lithium strontium germanide (LiSrGe$_{2}$) [Pnma, No. 62], crystal structure from r2SCAN, cell edges b, a, c in order of increasing length / PBEsol + Boltzmann transport with a constant relaxation time (remark: the same calculation in r2SCAN missed its lab check on Hall coefficients for a constant mean free path; a component's sign depends on the scattering that is assumed; so anisotropic that a polycrystal's value can lie far from the mean) / ordinary R$_{H}$ at 295 K (H ∥ a, low-field limit, negative if electron-like) -2.29 ×10⁻¹⁰ m³/C / ordinary Hall coefficient R$_{0}$ at 295 K in a weak field parallel to b (negative for electron-like carriers) -9.66 ×10⁻¹⁰ m³/C / ordinary weak-field Hall coefficient at 295 K with the field along the c axis (negative for electron-like carriers) 1.28 ×10⁻¹⁰ m³/C / ordinary Hall coefficient R$_{0}$ in the weak-field limit at 295 K, averaged over directions (negative for electron-like carriers) -3.56 ×10⁻¹⁰ m³/C
O3 adsorbed on α-cristobalite SiO2(101) with 2.4 OSiMe3 and 2.4 OH per nm², coverage 0.61 per nm², intact / r2SCAN+rVV10 (remark: one of several forms of this termination; at best metastable, as a reacted form is lower in r2SCAN+rVV10) / net Bader charge of the adsorbate -0.03 e / adsorption-induced vacuum level shift 0.03 eV
the reaction Ta((CH3)3CN)(N(CH3)2)3* + H* → Ta((CH3)3CN)(N(CH3)2)2* + HN(CH3)2* on Si-terminated TaSi2(10-12) / r2SCAN+rVV10//rev-vdW-DF2 (remark: this method puts whole depositions too far uphill) / reaction energy with each species adsorbed separately -1.20 eV
gaseous PtH(SiH3)(CH3)2(CO)2 / ωB97X-D3(BJ) / electric dipole moment 2.04 D
amorphous oxide with a metal composition of In:Ga:Zn = 3:1:1, O atom (bonded to 3 In; 3.77 Å from the defect) at interstitial H (charge +1; as a hydroxyl; nearest metals In at 2.5 Å, In at 2.8 Å, In at 2.9 Å, In at 3.1 Å and In at 3.1 Å) / LAK on r2SCAN geometries (remark: such values missed their lab check; a learned potential made the glass) / ¹⁷O quadrupolar coupling constant C_Q 2.73 MHz
AlH3(NMe3) adsorbed on bare RuAl(110), coverage 1.00 per nm², intact / vdW-DF2 (remark: the same calculation in r2SCAN+rVV10 missed its lab check; partly dissociated, with a bond stretched by over 18%) / adsorption energy, negative when adsorption is favourable -2.44 eV
Si(110) surface with each topmost Si atom bonded to one H atom, etch step (*Si)(*SiH)2SiF + HF(g) + NH3(g) → (*Si)(*SiH)SiF2 + *SiH2 + NH3(g) (HF breaking the Si-Si chain bond, with NH3 as the proton's relay), cell area 1.25 nm² / rev-vdW-DF2//r2SCAN+rVV10 (remark: r2SCAN+rVV10 missed its lab check on barriers) / activation barrier relative to the adsorbed reactants 1.35 eV / saddle-point energy relative to the separated-reactant asymptote 0.39 eV / reverse activation energy relative to the adsorbed products 0.98 eV
gas-phase reaction BBr3(PMe3) → BBr3 + PMe3 / r2SCAN-D4//PBE0-D3(BJ) (remark: this method missed its lab check) / bond dissociation enthalpy (BDE) at 298 K 148.9 kJ/mol